Computed values

When the reaction Ru(acac)2(CO)2* + O* → Ru(acac)(CO)2* + CH3C(O)2CHC(CH3)O* on Ru(0001) precovered with 7.5 O per nm² (1.59 nm² cell, acac: acetylacetonate) is calculated with r2SCAN+rVV10//rev-vdW-DF2 (remark: the same calculation in rev-vdW-DF2 missed its lab check on clean surfaces' barriers; the barrier may be too low, as DFT didn't follow the whole path; DFT didn't follow the whole path), the activation barrier from the separately adsorbed reactants is 2.36 eV.

We ran RPBE//rev-vdW-DF2 on the reaction Ti(CH3)Cl3* + SiH3* → Ti(CH3)Cl2* + SiH3Cl* on Si/Ti-terminated C54-TiSi2(131) (axes a < b < c) (remark: the barrier may be too low, as DFT didn't follow the whole path) and found that its activation barrier from the separately adsorbed reactants is 1.51 eV.

We ran r2SCAN+rVV10//rev-vdW-DF2 on the reaction Si2H6* + F* → SiH3SiH2* + HF* on Mo(321) precovered with 10.8 F per nm² (1.11 nm² cell) (remark: the same calculation in rev-vdW-DF2 missed its lab check on clean surfaces' barriers; an adsorbate has partly split; an adsorbed state may be short-lived; it may split as it lands; the barrier may be far too high, as the path may not begin at the reactant's lowest pose) and found that its activation barrier from the separately adsorbed reactants is 2.62 eV.

When the reaction Ir(CH2CHCHCH2)(Cp)* + H* → Ir(CH2CHCHCH2)* + CpH* on Ir(211) precovered with 5.5 H per nm² (cell cross-section 1.82 nm^2) is calculated with optB88-vdW//rev-vdW-DF2 (remark: the same calculation in rev-vdW-DF2 missed its lab check on clean surfaces' barriers; the barrier may be far too high, as the path may not begin at the reactant's lowest pose; the barrier may be too low, as DFT didn't follow the whole path; a lower path may have been missed; DFT didn't follow the whole path; the saddle is mainly another motion than the bond's breaking), the activation barrier from the separately adsorbed reactants is 2.17 eV.

When the reaction of adsorbed Zn(C2H5) with adsorbed PtF6 to form adsorbed Zn(C2H5)F and PtF5 on Pt(111) is calculated with RPBE//rev-vdW-DF2 (remark: the path may rise further; a lower minimum lies just before the saddle; only an estimate, as no saddle converged; further bonds break past the saddle), the activation barrier from the separately adsorbed reactants is 0.46 eV.